Calculated properties

WAgPtNi intermetallic (#119), lattice parameters set to WRhPtNi values by r2SCAN meta-GGA => net magnetization 0.0 μ_B/atom